{"formula": "rutile titanium(IV) oxide", "sg": "P42/mnm", "case": "H_i-H_i associate, charge 0, spin 1, about C1 symmetry, nucleus: Ti with 6 O at 1.99 to 2.04 Å, 5.46 Å from the atom with the most spin", "xc": "HSE", "remark": "hardly checked against measurements for such a metal; the orbital term is left out, and may be large", "A_dip(⁴⁷Ti) (A∥ = A_iso + 2A_dip) [MHz]": 6.57}